1. CsTl<sub>2</sub>NpBr<sub>6</sub> [P2<sub>1</sub>/c]: r²SCAN+U magnetisation 0.11 T
2. Y<sub>12</sub>Co<sub>6</sub>Sn [Im-3]: r2SCAN magnetisation 0.014 T, spin polarisation at Fermi level 3 %
3. V<sub>3</sub>Mn<sub>4</sub>Si [R-3m]: r2SCAN magnetisation 0.55 T, spin polarisation at Fermi level 83 %
4. RbScPuBr<sub>6</sub> [P-31c]: r²SCAN+U magnetisation 0.20 T
5. Na2UTi2Te6 [C2/m]: r²SCAN+rVV10 magnetisation 0.14 T, spin polarisation at Fermi level 100 %
6. La<sub>3</sub>Ag<sub>2</sub>In<sub>4</sub> [C2/m]: r2SCAN magnetisation 0.038 T, spin polarisation at Fermi level 49 %
7. Sc10In3Bi3 [P-62m]: r2SCAN magnetisation 0.039 T, spin polarisation at Fermi level -3 %
8. CeSrLiCl₆ [P3̄1c]: r²SCAN+U magnetisation 0.045 T
9. BaAg2NiF6 [P21/c]: r²SCAN+U magnetisation 0.15 T
10. Ti6WCo5 [Cmmm]: r2SCAN magnetisation 0.22 T, spin polarisation at Fermi level 61 %
11. FeCoNi2 [P4/mmm]: r2SCAN magnetisation 1.60 T, spin polarisation at Fermi level -54 %
12. LaCeF<sub>6</sub> [Amm2]: r²SCAN+U magnetisation 0.11 T
13. Na<sub>6</sub>Ca<sub>3</sub>Mn(CO<sub>3</sub>)<sub>6</sub>F<sub>2</sub> [P1]: r²SCAN+U magnetisation 0.14 T
14. Cs<sub>2</sub>CaPu<sub>3</sub>O<sub>12</sub> [P-1]: r2SCAN magnetisation 0.069 T
15. BaMoF<sub>6</sub> [R-3]: r²SCAN+U magnetisation 0.16 T
16. Ba<sub>8</sub>In<sub>2</sub>Sn [Immm]: r2SCAN magnetisation 0.036 T, spin polarisation at Fermi level 32 %